At the transition-state theory on rev-vdW-DF2//r²SCAN+rVV10 level, the reaction Mo(CO)6 → Mo(CO)5* + CO at a full inhibitor layer of butylphosphonic acid (bound by BuPO3H2 + OH* → PC4H10O3* + H2O; 3.4 per nm²), less one molecule per cell, on amorphous SiO2 with 4.1 OH per nm² (1.45 nm² cell, gas at 10 Pa) (remark: not checked against measurements; from a constrained structure, not a true saddle; one patch of a glass that a learned potential made; the slab has a lower form; with estimated vibrations) shows a log10[k(250 °C)/s⁻¹] for the adsorbed precursor state reacting of -12.0.
According to transition-state theory on optB88-vdW//r²SCAN+rVV10, the reaction SiHCl3 → SiHCl2* + Cl* on amorphous Al2O3 with 7.2 OH/nm² (1.11 nm² supercell, gas pressure 10 Pa) (remark: r2SCAN+rVV10 missed its lab check on sticking probabilities; includes a surface proton's move; one patch of a glass that a learned potential made; other bonds change too; the slab has a lower form; with estimated vibrations) has a log10[k(250 °C)/s⁻¹] for the adsorbed precursor state reacting of 10.6.
According to transition-state theory on HSE06-D3(BJ)//r²SCAN+rVV10, the reaction Mo(CO)6 → MoC6O6(NH2)* (in which the surface's Si-N bond parts, with what it took from the surface in brackets) at a full inhibitor layer of butanal (bound by butanal → C4H8O*; 0.9 per nm²) on amorphous Si3N4 with 4.3 NH2 and 4.3 NH per nm² (1.16 nm² cell, gas at 10 Pa) (remark: not checked against measurements; from a constrained structure, not a true saddle; its edge-sharing tetrahedra may be unusually reactive; one patch of a glass that a learned potential made; the slab has a lower form; with estimated vibrations) has a log10[k(250 °C)/s⁻¹] for the adsorbed precursor state reacting of -1.7.
At the transition-state theory on rev-vdW-DF2//r²SCAN+rVV10 level, the reaction [C2H5O]* + Mo(PhEt)2 → [C2H5O]Mo(PhEt)* + PhEt (Mo(PhEt)2 = bis(ethylbenzene)molybdenum) at a full inhibitor layer of ethanol (bound by EtOH → C2H5O* + ½ H2; 6.7 per nm²), less one molecule per cell, on bare tungsten(110) (1.48 nm² supercell, gas pressure 10 Pa) (remark: not checked against measurements; from a constrained structure, not a true saddle; the reference layer relaxed to a lower form; with estimated vibrations) shows a log10[k(250 °C)/s⁻¹] for the adsorbed precursor state reacting of -15.9.
According to transition-state theory on rev-vdW-DF2//r²SCAN+rVV10, the reaction O-[C3H9Si]* + Hf(NMe2)4 → O-Hf(NMe2)3* + [C3H9Si]NMe2 (Hf(NMe2)4 = tetrakis(dimethylamido)hafnium) at a full inhibitor layer of methoxytrimethylsilane (bound by SiMe3(OMe) + H* → SiC3H9* + CH4O; 2.5 per nm²) on amorphous HfO2 with 6.7 OH/nm² (1.19 nm² supercell, gas pressure 10 Pa) (remark: not checked against measurements; an unconfirmed saddle; one patch of a glass that a learned potential made; other bonds change too; with estimated vibrations) has a log10[k(250 °C)/s⁻¹] for the adsorbed precursor state reacting of -10.7.